HSE06-D3(BJ)//r2SCAN+rVV10 run on hydroxylated α-Al2O3(0001) with 15.3 bridging OH per nm², reaction O-H* + Sn(tBu)(NMe2)3 → O-Sn(tBu)(NMe2)2* + HNMe2 (first ligand exchange), simulation cell of area 1.37 nm² (remark: r2SCAN+rVV10 missed its lab check on barriers; a lower path may exist) finished: E_act (adsorbed reactants → TS) = 0.98 eV, barrier height measured from the separated reactants = -0.24 eV, reverse activation energy relative to the adsorbed products = 0.00 eV
HISS run on vacant O site in amorphous In–Hf–Zn oxide (In:Hf:Zn = 3:1:2), electron chemical potential at the CBM, ½O2 as the reservoir (remark: a learned potential made the glass; not checked against measurements) finished: site-to-site variation (standard deviation) of ΔHf for the defect with charge +2 = 0.69 eV
DD-PBE0 on HSE06 geometries run on cubic Y2O3 in Ia-3, Zr on Y's site next to a vacancy of O, charge 0, spin 1/2, on the Y site with 6 O at a mean 2.28 Å, about C1 symmetry, nucleus: Y with 5 O at 2.26 to 2.32 Å, 3.75 Å from the atom with the most spin (remark: the isotropic part lacks core polarization) finished: ⁸⁹Y isotropic hyperfine coupling constant = -62.1 MHz, A_dip(⁸⁹Y) (A∥ = A_iso + 2A_dip) = -3.53 MHz
ωB97X-D3(BJ) run on transition state for the gas-phase ligand-exchange reaction AlH2(CH3) + SiH4 → AlH3 + SiH3CH3, reaction path with spin multiplicity 1 finished: r_Si–C (forming bond) = 2.25 Å, Mayer bond index for the forming Si-C bond = 0.54